Relaxed structures from a DFT study of N2 adsorbed on Ir(111) precovered with 1.9 hfac per nm²

They can include metastable forms and reference structures, such as a clean host or a free molecule. Learned potentials proposed many of the starting structures, and made any amorphous part.

A slab (C15F18H3Ir150N2O6), relaxed in rev-vdW-DF2 with the first 100 atoms held:
194
Lattice="13.643 0 0 -6.8215 11.8152 0 0 0 30" pbc="T T F"
Ir 1.364 0.788 6
Ir 4.093 0.788 6
Ir 6.821 0.788 6
Ir 9.55 0.788 6
Ir 12.279 0.788 6
Ir 0 3.151 6
Ir 2.729 3.151 6
Ir 5.457 3.151 6
Ir 8.186 3.151 6
Ir 10.914 3.151 6
Ir -1.364 5.514 6
Ir 1.364 5.514 6
Ir 4.093 5.514 6
Ir 6.822 5.514 6
Ir 9.55 5.514 6
Ir -2.729 7.877 6
Ir 0 7.877 6
Ir 2.729 7.877 6
Ir 5.457 7.877 6
Ir 8.186 7.877 6
Ir -4.093 10.24 6
Ir -1.364 10.24 6
Ir 1.364 10.24 6
Ir 4.093 10.24 6
Ir 6.822 10.24 6
Ir 0 0 8.228
Ir 2.729 0 8.228
Ir 5.457 0 8.228
Ir 8.186 0 8.228
Ir 10.914 0 8.228
Ir -1.364 2.363 8.228
Ir 1.364 2.363 8.228
Ir 4.093 2.363 8.228
Ir 6.822 2.363 8.228
Ir 9.55 2.363 8.228
Ir -2.729 4.726 8.228
Ir 0 4.726 8.228
Ir 2.729 4.726 8.228
Ir 5.457 4.726 8.228
Ir 8.186 4.726 8.228
Ir -4.093 7.089 8.228
Ir -1.364 7.089 8.228
Ir 1.364 7.089 8.228
Ir 4.093 7.089 8.228
Ir 6.821 7.089 8.228
Ir -5.457 9.452 8.228
Ir -2.729 9.452 8.228
Ir 0 9.452 8.228
Ir 2.729 9.452 8.228
Ir 5.457 9.452 8.228
Ir 0 1.575 10.456
Ir 2.729 1.575 10.456
Ir 5.457 1.575 10.456
Ir 8.186 1.575 10.456
Ir 10.914 1.575 10.456
Ir -1.364 3.938 10.456
Ir 1.364 3.938 10.456
Ir 4.093 3.938 10.456
Ir 6.822 3.938 10.456
Ir 9.55 3.938 10.456
Ir -2.729 6.301 10.456
Ir 0 6.301 10.456
Ir 2.729 6.301 10.456
Ir 5.457 6.301 10.456
Ir 8.186 6.301 10.456
Ir -4.093 8.665 10.456
Ir -1.364 8.665 10.456
Ir 1.364 8.665 10.456
Ir 4.093 8.665 10.456
Ir 6.821 8.665 10.456
Ir -5.457 11.027 10.456
Ir -2.729 11.027 10.456
Ir 0 11.027 10.456
Ir 2.729 11.027 10.456
Ir 5.457 11.027 10.456
Ir 1.364 0.788 12.684
Ir 4.093 0.788 12.684
Ir 6.821 0.788 12.684
Ir 9.55 0.788 12.684
Ir 12.279 0.788 12.684
Ir 0 3.151 12.684
Ir 2.729 3.151 12.684
Ir 5.457 3.151 12.684
Ir 8.186 3.151 12.684
Ir 10.914 3.151 12.684
Ir -1.364 5.514 12.684
Ir 1.364 5.514 12.684
Ir 4.093 5.514 12.684
Ir 6.822 5.514 12.684
Ir 9.55 5.514 12.684
Ir -2.729 7.877 12.684
Ir 0 7.877 12.684
Ir 2.729 7.877 12.684
Ir 5.457 7.877 12.684
Ir 8.186 7.877 12.684
Ir -4.093 10.24 12.684
Ir -1.364 10.24 12.684
Ir 1.364 10.24 12.684
Ir 4.093 10.24 12.684
Ir 6.822 10.24 12.684
Ir 2.746 0.008 14.943
Ir 5.442 0.004 14.922
Ir -1.361 2.371 14.9
Ir 1.38 2.355 14.908
Ir 4.105 2.365 14.906
Ir 6.816 2.367 14.9
Ir 9.555 2.36 14.879
Ir -2.718 4.731 14.926
Ir -0.011 4.718 14.911
Ir 2.743 4.723 14.897
Ir 5.459 4.719 14.921
Ir 8.172 4.723 14.914
Ir -4.09 7.091 14.905
Ir -1.382 7.088 14.913
Ir 1.363 7.086 14.89
Ir 4.095 7.095 14.893
Ir 6.818 7.105 14.913
Ir -0.017 9.447 14.898
Ir 5.457 9.447 14.93
Ir 8.187 9.441 14.929
Ir -2.736 9.451 14.901
Ir 2.73 9.45 14.893
Ir 1.365 11.805 14.901
Ir 4.093 11.795 14.925
Ir 6.823 11.807 14.894
Ir 8.209 1.572 17.046
Ir -5.465 11.046 17.048
Ir 0.02 11.042 17.043
Ir -0.01 1.561 17.057
Ir 2.684 1.597 17.115
Ir 10.899 1.588 17.067
Ir 9.537 3.914 17.053
Ir 1.359 3.97 17.054
Ir 6.834 3.978 17.137
Ir -2.72 6.294 17.111
Ir 0.017 6.326 17.066
Ir 2.725 6.309 17.067
Ir 5.429 6.311 17.078
Ir 8.169 6.303 17.051
Ir -4.095 8.641 17.148
Ir 1.347 8.634 17.058
Ir -2.705 11.05 17.117
Ir 2.702 11.027 17.113
Ir 5.494 1.587 17.151
Ir -1.359 3.92 17.248
Ir 4.068 3.938 17.19
Ir -1.355 8.69 17.184
Ir 4.073 8.666 17.182
Ir 6.813 8.652 17.164
Ir 5.477 11.04 17.163
O 2.836 2.126 19.048
O 2.776 10.411 19.036
O -2.292 10.648 19.05
C 3.922 2.974 19.113
C -2.09 9.284 19.107
C 3.892 9.599 19.099
C 5.194 2.08 19.231
O 6.997 3.69 19.213
N -1.31 3.889 19.182
O -3.016 6.257 19.188
C -3.498 8.618 19.225
C 5.101 10.55 19.242
O 6.987 9.04 19.268
C 6.406 2.705 19.724
C -3.545 7.264 19.728
C 6.373 10.061 19.694
H 4.943 1.165 19.789
H -4.144 9.283 19.804
H 4.782 11.452 19.778
F 2.539 4.64 20.147
F 2.565 7.92 20.187
F 0.007 9.7 20.184
N -1.275 3.87 20.298
C 3.681 3.933 20.299
C 3.71 8.625 20.284
C -1.139 9.001 20.288
F -0.822 7.685 20.385
F 4.735 7.749 20.386
F 4.697 4.813 20.459
F 8.074 6.459 20.627
F -5.241 10.989 20.566
F 7.482 0.838 20.68
C 7.09 10.82 20.842
C 7.092 2.103 20.973
C 9.294 6.918 21.005
F 13.38 0.225 21.05
F 8.17 2.808 21.336
F 3.663 9.323 21.45
F 3.569 3.231 21.453
F -1.731 9.354 21.459
F 9.908 5.956 21.71
F -4.527 7.989 21.796
F 6.236 2.049 22.011
F 6.982 10.107 21.98

A slab (C15F18H3Ir150N2O6), relaxed in rev-vdW-DF2 with the first 100 atoms held:
194
Lattice="13.643 0 0 -6.8215 11.8152 0 0 0 30" pbc="T T F"
Ir 1.364 0.788 6
Ir 4.093 0.788 6
Ir 6.821 0.788 6
Ir 9.55 0.788 6
Ir 12.279 0.788 6
Ir 0 3.151 6
Ir 2.729 3.151 6
Ir 5.457 3.151 6
Ir 8.186 3.151 6
Ir 10.914 3.151 6
Ir -1.364 5.514 6
Ir 1.364 5.514 6
Ir 4.093 5.514 6
Ir 6.822 5.514 6
Ir 9.55 5.514 6
Ir -2.729 7.877 6
Ir 0 7.877 6
Ir 2.729 7.877 6
Ir 5.457 7.877 6
Ir 8.186 7.877 6
Ir -4.093 10.24 6
Ir -1.364 10.24 6
Ir 1.364 10.24 6
Ir 4.093 10.24 6
Ir 6.822 10.24 6
Ir 0 0 8.228
Ir 2.729 0 8.228
Ir 5.457 0 8.228
Ir 8.186 0 8.228
Ir 10.914 0 8.228
Ir -1.364 2.363 8.228
Ir 1.364 2.363 8.228
Ir 4.093 2.363 8.228
Ir 6.822 2.363 8.228
Ir 9.55 2.363 8.228
Ir -2.729 4.726 8.228
Ir 0 4.726 8.228
Ir 2.729 4.726 8.228
Ir 5.457 4.726 8.228
Ir 8.186 4.726 8.228
Ir -4.093 7.089 8.228
Ir -1.364 7.089 8.228
Ir 1.364 7.089 8.228
Ir 4.093 7.089 8.228
Ir 6.821 7.089 8.228
Ir -5.457 9.452 8.228
Ir -2.729 9.452 8.228
Ir 0 9.452 8.228
Ir 2.729 9.452 8.228
Ir 5.457 9.452 8.228
Ir 0 1.575 10.456
Ir 2.729 1.575 10.456
Ir 5.457 1.575 10.456
Ir 8.186 1.575 10.456
Ir 10.914 1.575 10.456
Ir -1.364 3.938 10.456
Ir 1.364 3.938 10.456
Ir 4.093 3.938 10.456
Ir 6.822 3.938 10.456
Ir 9.55 3.938 10.456
Ir -2.729 6.301 10.456
Ir 0 6.301 10.456
Ir 2.729 6.301 10.456
Ir 5.457 6.301 10.456
Ir 8.186 6.301 10.456
Ir -4.093 8.665 10.456
Ir -1.364 8.665 10.456
Ir 1.364 8.665 10.456
Ir 4.093 8.665 10.456
Ir 6.821 8.665 10.456
Ir -5.457 11.027 10.456
Ir -2.729 11.027 10.456
Ir 0 11.027 10.456
Ir 2.729 11.027 10.456
Ir 5.457 11.027 10.456
Ir 1.364 0.788 12.684
Ir 4.093 0.788 12.684
Ir 6.821 0.788 12.684
Ir 9.55 0.788 12.684
Ir 12.279 0.788 12.684
Ir 0 3.151 12.684
Ir 2.729 3.151 12.684
Ir 5.457 3.151 12.684
Ir 8.186 3.151 12.684
Ir 10.914 3.151 12.684
Ir -1.364 5.514 12.684
Ir 1.364 5.514 12.684
Ir 4.093 5.514 12.684
Ir 6.822 5.514 12.684
Ir 9.55 5.514 12.684
Ir -2.729 7.877 12.684
Ir 0 7.877 12.684
Ir 2.729 7.877 12.684
Ir 5.457 7.877 12.684
Ir 8.186 7.877 12.684
Ir -4.093 10.24 12.684
Ir -1.364 10.24 12.684
Ir 1.364 10.24 12.684
Ir 4.093 10.24 12.684
Ir 6.822 10.24 12.684
Ir 10.925 0.003 14.899
Ir 1.344 2.352 14.908
Ir 4.085 2.366 14.879
Ir 6.823 2.38 14.904
Ir 9.573 2.356 14.907
Ir -2.717 4.724 14.896
Ir -0.012 4.716 14.912
Ir 2.723 4.724 14.893
Ir 5.473 4.735 14.913
Ir 8.184 4.732 14.9
Ir -4.102 7.103 14.929
Ir -1.367 7.099 14.898
Ir 1.363 7.087 14.888
Ir 4.107 7.083 14.896
Ir 6.829 7.088 14.909
Ir 2.73 9.445 14.881
Ir -2.731 9.459 14.908
Ir -0.017 9.461 14.914
Ir 5.475 9.451 14.926
Ir -4.103 11.803 14.925
Ir -1.368 11.811 14.898
Ir 1.352 11.809 14.905
Ir 6.816 11.813 14.914
Ir -1.355 2.36 14.957
Ir 8.187 9.448 14.97
Ir 5.441 1.6 17.044
Ir 8.182 1.579 17.046
Ir 9.546 3.935 17.04
Ir -2.721 6.284 17.046
Ir 2.716 11.002 17.043
Ir 2.754 1.623 17.06
Ir 10.881 1.581 17.133
Ir 1.385 3.947 17.083
Ir 6.795 3.912 17.129
Ir 4.075 3.957 17.073
Ir 0.023 6.324 17.069
Ir 2.719 6.297 17.075
Ir -4.088 8.616 17.111
Ir 1.353 8.648 17.069
Ir 4.033 8.66 17.059
Ir 6.775 8.678 17.105
Ir 0.031 11.03 17.126
Ir 5.414 11.026 17.139
Ir -5.415 11.05 17.09
Ir -2.699 11.069 17.14
Ir 0.049 1.539 17.238
Ir -1.349 3.949 17.237
Ir 5.441 6.325 17.183
Ir 8.196 6.262 17.155
Ir -1.378 8.653 17.197
O 6.395 8.299 19.041
O -3.566 8.51 19.048
O -5.571 11.433 19.033
C 6.193 6.933 19.105
C -2.287 9.033 19.113
C 0.189 0.493 19.154
O 10.761 1.287 19.222
O 7.109 3.919 19.21
N -1.45 4.122 19.166
C 7.602 6.284 19.232
C -2.432 10.576 19.224
O -0.135 11.333 19.206
C 5.709 11.451 19.223
C 11.345 0.3 19.734
C 7.67 4.923 19.722
C -1.292 11.336 19.699
H 8.261 6.963 19.789
H 5.924 10.517 19.765
H -3.355 10.818 19.773
F 1.393 2.291 20.226
F -1.547 7.023 20.186
F 4.1 7.368 20.191
N -1.542 4.27 20.268
C 5.244 6.657 20.29
C -1.576 8.368 20.309
C 0.485 1.314 20.436
F 4.915 5.349 20.393
F -0.3 8.796 20.453
F 3.193 10.401 20.639
F 4.288 1.276 20.694
C 5.338 0.45 20.924
F -0.636 1.893 20.938
F 9.104 3.417 20.879
C 8.467 4.595 21.009
C 3.844 11.538 21
F 6.425 1.195 21.154
F 9.383 5.547 21.275
F 0.972 0.509 21.407
F 9.779 0.573 21.525
F 5.843 7.015 21.456
F -2.231 8.651 21.461
F 4.755 11.217 21.939
F -1.756 11.536 22.025
F 7.619 4.512 22.055

A slab (C15F18H3Ir150N2O6), relaxed in rev-vdW-DF2 with the first 100 atoms held:
194
Lattice="13.643 0 0 -6.8215 11.8152 0 0 0 30" pbc="T T F"
Ir 1.364 0.788 6
Ir 4.093 0.788 6
Ir 6.821 0.788 6
Ir 9.55 0.788 6
Ir 12.279 0.788 6
Ir 0 3.151 6
Ir 2.729 3.151 6
Ir 5.457 3.151 6
Ir 8.186 3.151 6
Ir 10.914 3.151 6
Ir -1.364 5.514 6
Ir 1.364 5.514 6
Ir 4.093 5.514 6
Ir 6.822 5.514 6
Ir 9.55 5.514 6
Ir -2.729 7.877 6
Ir 0 7.877 6
Ir 2.729 7.877 6
Ir 5.457 7.877 6
Ir 8.186 7.877 6
Ir -4.093 10.24 6
Ir -1.364 10.24 6
Ir 1.364 10.24 6
Ir 4.093 10.24 6
Ir 6.822 10.24 6
Ir 0 0 8.228
Ir 2.729 0 8.228
Ir 5.457 0 8.228
Ir 8.186 0 8.228
Ir 10.914 0 8.228
Ir -1.364 2.363 8.228
Ir 1.364 2.363 8.228
Ir 4.093 2.363 8.228
Ir 6.822 2.363 8.228
Ir 9.55 2.363 8.228
Ir -2.729 4.726 8.228
Ir 0 4.726 8.228
Ir 2.729 4.726 8.228
Ir 5.457 4.726 8.228
Ir 8.186 4.726 8.228
Ir -4.093 7.089 8.228
Ir -1.364 7.089 8.228
Ir 1.364 7.089 8.228
Ir 4.093 7.089 8.228
Ir 6.821 7.089 8.228
Ir -5.457 9.452 8.228
Ir -2.729 9.452 8.228
Ir 0 9.452 8.228
Ir 2.729 9.452 8.228
Ir 5.457 9.452 8.228
Ir 0 1.575 10.456
Ir 2.729 1.575 10.456
Ir 5.457 1.575 10.456
Ir 8.186 1.575 10.456
Ir 10.914 1.575 10.456
Ir -1.364 3.938 10.456
Ir 1.364 3.938 10.456
Ir 4.093 3.938 10.456
Ir 6.822 3.938 10.456
Ir 9.55 3.938 10.456
Ir -2.729 6.301 10.456
Ir 0 6.301 10.456
Ir 2.729 6.301 10.456
Ir 5.457 6.301 10.456
Ir 8.186 6.301 10.456
Ir -4.093 8.665 10.456
Ir -1.364 8.665 10.456
Ir 1.364 8.665 10.456
Ir 4.093 8.665 10.456
Ir 6.821 8.665 10.456
Ir -5.457 11.027 10.456
Ir -2.729 11.027 10.456
Ir 0 11.027 10.456
Ir 2.729 11.027 10.456
Ir 5.457 11.027 10.456
Ir 1.364 0.788 12.684
Ir 4.093 0.788 12.684
Ir 6.821 0.788 12.684
Ir 9.55 0.788 12.684
Ir 12.279 0.788 12.684
Ir 0 3.151 12.684
Ir 2.729 3.151 12.684
Ir 5.457 3.151 12.684
Ir 8.186 3.151 12.684
Ir 10.914 3.151 12.684
Ir -1.364 5.514 12.684
Ir 1.364 5.514 12.684
Ir 4.093 5.514 12.684
Ir 6.822 5.514 12.684
Ir 9.55 5.514 12.684
Ir -2.729 7.877 12.684
Ir 0 7.877 12.684
Ir 2.729 7.877 12.684
Ir 5.457 7.877 12.684
Ir 8.186 7.877 12.684
Ir -4.093 10.24 12.684
Ir -1.364 10.24 12.684
Ir 1.364 10.24 12.684
Ir 4.093 10.24 12.684
Ir 6.822 10.24 12.684
Ir 2.719 0.001 14.885
Ir 5.46 0.005 14.899
Ir 8.17 0.009 14.914
Ir -1.36 2.357 14.883
Ir 1.371 2.379 14.896
Ir 4.101 2.378 14.93
Ir 6.814 2.361 14.908
Ir 9.533 2.355 14.894
Ir 0.019 4.736 14.913
Ir 2.733 4.734 14.909
Ir 8.167 4.723 14.924
Ir 10.915 4.718 14.878
Ir -1.35 7.081 14.904
Ir 1.371 7.084 14.898
Ir 4.107 7.079 14.934
Ir 6.822 7.086 14.916
Ir 9.543 7.092 14.896
Ir -2.745 9.442 14.906
Ir 8.176 9.433 14.926
Ir 0.001 9.467 14.904
Ir 2.744 9.456 14.882
Ir 5.473 9.463 14.944
Ir 4.1 11.811 14.902
Ir 6.813 11.806 14.909
Ir 5.455 4.722 14.974
Ir -2.715 6.279 17.039
Ir -1.366 8.662 17.045
Ir 1.377 8.686 17.045
Ir -2.757 11.025 17.049
Ir 2.702 1.526 17.057
Ir 0.005 1.6 17.067
Ir 10.909 1.604 17.055
Ir -1.353 3.921 17.067
Ir 4.082 3.885 17.113
Ir 9.606 3.94 17.053
Ir 6.867 3.951 17.105
Ir -0.032 6.302 17.124
Ir 5.419 6.317 17.105
Ir 8.238 6.299 17.133
Ir -4.08 8.69 17.134
Ir 4.054 8.701 17.071
Ir -5.459 11.026 17.076
Ir 0.012 11 17.128
Ir 2.716 11.041 17.061
Ir 5.439 1.531 17.151
Ir 8.194 1.597 17.192
Ir 1.382 3.924 17.192
Ir 2.7 6.337 17.153
Ir 6.805 8.625 17.224
Ir 5.45 11.055 17.258
O 7.228 3.571 19.044
C 7.433 2.207 19.111
O 3.572 3.776 19.053
C 2.288 4.281 19.115
O 5.62 6.705 19.052
C 6.682 7.582 19.137
C 6.026 1.546 19.231
C 2.418 5.832 19.231
O 0.121 6.582 19.206
C 7.979 6.719 19.215
O -3.919 8.39 19.225
O -0.302 10.995 19.212
N 5.379 11.394 19.168
C 5.965 0.184 19.725
C 1.261 6.553 19.731
C 9.168 7.376 19.721
H 5.359 2.22 19.79
H 7.755 5.79 19.758
H 3.332 6.072 19.795
F 9.56 2.61 20.147
F 1.555 2.245 20.154
N 5.314 11.694 20.241
C 8.392 1.943 20.291
C 1.575 3.589 20.296
F 8.683 0.625 20.432
F 0.293 4.01 20.439
C 6.446 8.434 20.399
F 5.181 8.899 20.445
F -2.756 5.95 20.463
F 7.298 9.486 20.48
F 2.093 8.563 20.628
F 3.812 0.181 20.687
C -3.723 6.783 20.94
C 1.415 7.44 20.99
C -1.715 11.706 20.979
F -1.637 10.424 21.348
F 7.834 2.359 21.453
F 2.218 3.862 21.458
F 6.637 7.686 21.517
F 0.23 7.803 21.49
F 9.114 6.066 21.738
F -3.134 7.744 21.663
F 2.124 6.816 21.948
F 5.486 0.668 22.012

A slab (C15F18H3Ir150N2O6), relaxed in rev-vdW-DF2 with the first 100 atoms held:
194
Lattice="13.643 0 0 -6.8215 11.8152 0 0 0 30" pbc="T T F"
Ir 1.364 0.788 6
Ir 4.093 0.788 6
Ir 6.821 0.788 6
Ir 9.55 0.788 6
Ir 12.279 0.788 6
Ir 0 3.151 6
Ir 2.729 3.151 6
Ir 5.457 3.151 6
Ir 8.186 3.151 6
Ir 10.914 3.151 6
Ir -1.364 5.514 6
Ir 1.364 5.514 6
Ir 4.093 5.514 6
Ir 6.822 5.514 6
Ir 9.55 5.514 6
Ir -2.729 7.877 6
Ir 0 7.877 6
Ir 2.729 7.877 6
Ir 5.457 7.877 6
Ir 8.186 7.877 6
Ir -4.093 10.24 6
Ir -1.364 10.24 6
Ir 1.364 10.24 6
Ir 4.093 10.24 6
Ir 6.822 10.24 6
Ir 0 0 8.228
Ir 2.729 0 8.228
Ir 5.457 0 8.228
Ir 8.186 0 8.228
Ir 10.914 0 8.228
Ir -1.364 2.363 8.228
Ir 1.364 2.363 8.228
Ir 4.093 2.363 8.228
Ir 6.822 2.363 8.228
Ir 9.55 2.363 8.228
Ir -2.729 4.726 8.228
Ir 0 4.726 8.228
Ir 2.729 4.726 8.228
Ir 5.457 4.726 8.228
Ir 8.186 4.726 8.228
Ir -4.093 7.089 8.228
Ir -1.364 7.089 8.228
Ir 1.364 7.089 8.228
Ir 4.093 7.089 8.228
Ir 6.821 7.089 8.228
Ir -5.457 9.452 8.228
Ir -2.729 9.452 8.228
Ir 0 9.452 8.228
Ir 2.729 9.452 8.228
Ir 5.457 9.452 8.228
Ir 0 1.575 10.456
Ir 2.729 1.575 10.456
Ir 5.457 1.575 10.456
Ir 8.186 1.575 10.456
Ir 10.914 1.575 10.456
Ir -1.364 3.938 10.456
Ir 1.364 3.938 10.456
Ir 4.093 3.938 10.456
Ir 6.822 3.938 10.456
Ir 9.55 3.938 10.456
Ir -2.729 6.301 10.456
Ir 0 6.301 10.456
Ir 2.729 6.301 10.456
Ir 5.457 6.301 10.456
Ir 8.186 6.301 10.456
Ir -4.093 8.665 10.456
Ir -1.364 8.665 10.456
Ir 1.364 8.665 10.456
Ir 4.093 8.665 10.456
Ir 6.821 8.665 10.456
Ir -5.457 11.027 10.456
Ir -2.729 11.027 10.456
Ir 0 11.027 10.456
Ir 2.729 11.027 10.456
Ir 5.457 11.027 10.456
Ir 1.364 0.788 12.684
Ir 4.093 0.788 12.684
Ir 6.821 0.788 12.684
Ir 9.55 0.788 12.684
Ir 12.279 0.788 12.684
Ir 0 3.151 12.684
Ir 2.729 3.151 12.684
Ir 5.457 3.151 12.684
Ir 8.186 3.151 12.684
Ir 10.914 3.151 12.684
Ir -1.364 5.514 12.684
Ir 1.364 5.514 12.684
Ir 4.093 5.514 12.684
Ir 6.822 5.514 12.684
Ir 9.55 5.514 12.684
Ir -2.729 7.877 12.684
Ir 0 7.877 12.684
Ir 2.729 7.877 12.684
Ir 5.457 7.877 12.684
Ir 8.186 7.877 12.684
Ir -4.093 10.24 12.684
Ir -1.364 10.24 12.684
Ir 1.364 10.24 12.684
Ir 4.093 10.24 12.684
Ir 6.822 10.24 12.684
Ir -1.357 2.378 14.892
Ir 1.379 2.355 14.909
Ir 4.102 2.36 14.907
Ir 6.813 2.362 14.892
Ir 9.555 2.362 14.875
Ir -2.716 4.736 14.929
Ir -0.008 4.724 14.911
Ir 2.745 4.723 14.902
Ir 5.457 4.712 14.921
Ir 8.171 4.719 14.912
Ir -4.09 7.09 14.905
Ir -1.379 7.09 14.917
Ir 1.365 7.089 14.891
Ir 4.094 7.101 14.896
Ir 6.816 7.107 14.908
Ir -2.739 9.449 14.905
Ir -0.013 9.446 14.903
Ir 8.177 9.436 14.94
Ir 2.736 9.46 14.916
Ir 5.453 9.462 14.909
Ir -4.081 11.814 14.944
Ir -1.38 11.812 14.926
Ir 1.372 11.803 14.904
Ir 4.097 11.806 14.902
Ir 6.821 11.806 14.903
Ir 8.206 1.574 17.038
Ir 10.909 1.601 17.044
Ir 8.175 6.289 17.047
Ir -0.01 1.565 17.058
Ir 2.676 1.587 17.103
Ir 5.495 1.581 17.146
Ir 9.537 3.912 17.052
Ir 1.362 3.972 17.055
Ir 6.835 3.959 17.137
Ir -2.72 6.302 17.12
Ir 0.024 6.339 17.069
Ir 2.727 6.305 17.077
Ir 5.431 6.273 17.063
Ir 1.37 8.645 17.08
Ir 6.811 8.62 17.127
Ir -5.478 11.028 17.064
Ir -2.705 11.05 17.114
Ir 0.022 11.036 17.051
Ir 2.704 11.021 17.125
Ir -1.352 3.932 17.245
Ir 4.059 3.919 17.22
Ir -4.103 8.648 17.152
Ir -1.355 8.687 17.191
Ir 4.096 8.653 17.19
Ir 5.462 11.062 17.154
O 2.832 2.048 19.043
O -2.286 10.661 19.048
C 3.903 2.91 19.132
O 6.257 8.479 19.062
C 4.988 9.025 19.112
C -2.103 9.295 19.11
C 5.199 2.042 19.221
O 6.988 3.669 19.216
N -1.288 3.956 19.18
O -3.059 6.293 19.202
C -3.52 8.661 19.24
C 5.167 10.559 19.235
O 2.882 11.338 19.202
C -3.615 7.302 19.717
C 4.047 11.349 19.685
H 4.972 1.119 19.778
C 6.374 2.716 19.751
H -4.162 9.342 19.812
H 6.078 10.769 19.807
F 2.592 4.636 20.171
F -0.013 9.707 20.208
N -1.234 4 20.294
F 4.269 7.054 20.253
C 4.245 8.395 20.307
C -1.157 8.999 20.294
C 3.638 3.802 20.364
F -0.834 7.686 20.379
F 2.951 8.79 20.378
F 8.108 6.189 20.538
F 10.421 1.673 20.627
F 4.722 4.547 20.686
C 11.03 0.497 20.886
F 7.484 0.965 20.856
C 9.154 6.945 20.945
C 6.975 2.203 21.081
F 12.329 0.751 21.151
F 3.345 3.036 21.441
F 7.951 2.998 21.53
F 4.841 8.772 21.472
F -1.759 9.337 21.467
F 8.671 8.036 21.563
F 9.874 6.232 21.83
F 6.027 2.097 22.031
F 3.645 11.772 21.983
